Simulation summary

- orthorhombic C6H7O2P in Pna21, orthorhombic: r2SCAN+rVV10 E(VB) − E(VB−1) 0.00 eV
- orthorhombic Sr11P10 in Immm, orthorhombic: r2SCAN+rVV10 E(VB) − E(VB−1) 0.36 eV